DFT results

* gaseous Te(iPr), name: isopropyltellurium: ωB97M-V//ωB97X-D3(BJ) Te 5p share of the extra electron's orbital in the relaxed anion 96 %, root-mean-square radius of the extra electron's orbital in the relaxed anion 1.8 Å
* gaseous TeO(OH)2, name: dihydroxooxotellurium: ωB97M-V//ωB97X-D3(BJ) Te 5p share of the extra electron's orbital in the relaxed anion 59 %, O 2p share of the extra electron's orbital in the relaxed anion 38 %, root-mean-square radius of the extra electron's orbital in the relaxed anion 1.8 Å